DFT results

- tetragonal Co3Fe2 in I4/mmm: DFT (PBE) volume 11 Å³ per atom